{"compound": "CsBaP", "space_group": "F-43m", "method": "RS-DDH", "calculated band gap [eV]": 1.6}
{"compound": "r-BN", "space_group": "R3m", "system": "at 6 GPa", "method": "HSE06+BSE", "ground-state direct-exciton binding energy [eV]": 0.720, "lowest optically allowed excitonic transition energy [eV]": 5.362, "refractive index n at 589 nm with electron-hole interaction": 2.269, "experiment": "BN (cubic, F-43m) at ambient pressure: refractive index = 2.12; BN (hexagonal, P63/mmc) at ambient pressure: exciton binding energy = 130 meV, or 0.13 eV"}
{"compound": "HfVCoSi2", "space_group": "I-4m2", "method": "HSE06", "remark": "doubtful: it includes the strain energy of another functional's geometry", "heat of formation [eV atom⁻¹]": -0.1}
{"compound": "WMo3S4Se2Te2", "space_group": "P3m1", "method": "rev-vdW-DF2", "heat of formation [eV atom⁻¹]": -0.7}